Simulation summary

Calculations on HfZrO4 (Pban) with GGA-PBE (remark: doubtful) yield a mean distance from Hf to its 4 nearest neighbours of 2.073 Å.
Calculations on HfZrN2O (Cm, no. 8) with GGA-PBEsol yield a mean distance from Hf to its 4 nearest neighbours of 2.122 Å and a mean distance from Zr to its 4 nearest neighbours of 2.138 Å.
Calculations on SnHfSi2O8 (Imm2, no. 44) with GGA-PBE yield a mean distance from Hf to its 4 nearest neighbours of 2.058 Å.
Calculations on HfSn2N4 (P21/m) with r²SCAN yield a mean distance from Hf to its 4 nearest neighbours of 2.058 Å.
With GGA-PBEsol, we obtain for HfZr3Si4C8 (Cm, no. 8) a mean distance from Hf to its 4 nearest neighbours of 2.210 Å and a mean distance from Zr to its 4 nearest neighbours of 2.180 Å.
Calculations on HfSn3Ge2Si2O16 (P1, no. 1) with GGA-PBEsol yield a mean distance from Hf to its 4 nearest neighbours of 1.937 Å.
Calculations on HfNbZrTiO8 (I-4) with GGA-PBE (remark: doubtful) yield a mean distance from Hf to its 4 nearest neighbours of 2.123 Å and a mean distance from Nb to its 4 nearest neighbours of 1.927 Å.
Calculations on HfSi2N4 (Pm, no. 6) with LDA yield a mean distance from Hf to its 4 nearest neighbours of 2.004 Å.